In2ScLaN4 (C2/m, no. 12); PBEsol (remark: without LO-TO splitting); highest optical phonon frequency at Γ: 557 cm^-1
W2Ge3 (I4/mmm, no. 139); r²SCAN; electronic DOS in a window of about ±0.2 eV centered on the Fermi energy: 0.459 states/eV per atom; direction-averaged Drude plasma frequency: 4.919 eV; ωp (basal plane): 4.919 eV; free-carrier plasma energy in the c direction: 4.918 eV; bulk resistivity × MFP, directional mean: 13.07 10⁻¹⁶ Ω m²; ρλ perpendicular to the c-axis: 12.10 10⁻¹⁶ Ω m²
half-Heusler BiRhZr, +2% (001) biaxial strain, out-of-plane dimension fixed; optB88-vdW; computed bandgap: 0.66 eV
Li4Cl3Br (Pm-3m); LDA; average electronic part of the relative permittivity: 3.176; long-wavelength refractive index n∞ averaged over polarisation directions: 1.782; birefringence Δn (ne − no): 0.000
chalcopyrite silver aluminium telluride, under biaxial strain of -1.6% in the (110) plane; r²SCAN; ΔE vs. the undeformed cell: 3.782 meV/atom; average in-plane stress (σxx + σyy)/2 (tensile > 0): -1.233 GPa
D022 Pd3Nb, under biaxial strain of -1% in the (110) plane; WC; computed bandgap: 0.00 eV
Sn4ZnSeTe4 (I4mm, no. 107); r²SCAN; V/N: 29.9 Å³ per atom
Mg2BaO3 (Immm, no. 71), under biaxial strain of -0.75% in the (010) plane; MACE-MPA-0 (machine-learned potential); ΔE vs. the undeformed cell: 0.773 meV/atom; average in-plane stress (σxx + σyy)/2 (tensile > 0): -1.237 GPa
AlY2ScO6 (C2/m, no. 12); r²SCAN+D3(BJ)-ATM; V/N: 11.2 Å³ per atom
Sr2AsCl (R-3m, no. 166), under biaxial strain of +1% in the (0001) plane; r²SCANh; computed bandgap: 2.23 eV
Ac3LiNa2Sb3H3 (R32, no. 155); AK13; electron effective mass m*: 0.33 m0
Ta5Sc (Cmmm, no. 65); PBEsol (remark: without LO-TO splitting); highest optical phonon frequency at Γ: 230 cm^-1